At the r2SCAN with HSE06 band edges level, the Ti self-interstitial in brookite (titania) (remark: further charges may be stable) shows a ZPL (h⁺ capture at q = +3) of 3.19 eV, an E_rel (h⁺ capture at q = +3) of 0.54 eV, a mean phonon energy of the q → q + 1 hole-capture transition with q = +3 of 73 meV, a lower-bound Huang-Rhys factor for capture of a hole by the defect with charge +3 of 7.4, a classical hole capture barrier (q = +3) of 3.23 eV and an emission peak energy for radiative hole capture in charge state +3 of 2.65 eV.